Calculated properties

## a free-standing (001) film of 8 cation layers cut from tetragonal (P42/nmc) Hf0.5Zr0.5O2, indexed on a 3.6 × 3.6 × 5.2 Å cell, Hf and Zr in alternate planes, with 2 H2O taken up on each face per 26 Å² cell
r2SCAN+rVV10 results
remark: this method missed its lab check; it may have no barrier to the lower form; only metastable
surface energy γ (mean of both faces, relative to the crystal and free H2O at 0 K): 0.00 J m⁻²
binding energy per adsorbed H2O relative to the pristine film (negative for favorable binding): -1.362 eV